Calculations on Al3BaMg (space group I-4m2, no. 119) with PBEsol yield a mean atomic volume of 24.4 Å3/atom.
Calculations on AsF6NiRb (space group P3, no. 143) with r²SCAN+rVV10 yield a net spin moment of 0.22 μB/atom.
With DD-RSH-CAM, we obtain for B2Cu2S3Se (space group C2, no. 5) a calculated VBM–CBM gap of 2.93 eV.
Calculations on FePdNi2B2 (space group Fmm2) with r²SCAN (remark: not the ground state) yield a D(E) averaged from about 0.4 eV below to about 0.4 eV above EF of 0.645 states/eV per atom, a spin polarization ratio near the Fermi energy of -36.33 % and a maximum atom-resolved spin moment of 2.754 Bohr magnetons.
With HSE06, we obtain for AlBP2 (space group R3m, no. 160) (at a pressure of 6 GPa) a calculated VBM–CBM gap of 1.12 eV.
With PBEsol, we obtain for AlIn3P3Sb (space group R3m, no. 160) a transverse acoustic velocity vT in polycrystalline form of 2.551 km s⁻¹ and a Debye temperature derived from elastic moduli of 285.7 K.
With evGW@r²SCAN, we obtain for GaO2ScSe (space group P4mm, no. 99) a calculated VBM–CBM gap of 3.36 eV.
Calculations on lithium aluminum disulfide (space group I-42d, no. 122) with HSE06 yield a calculated minimum direct band gap of 4.606 eV.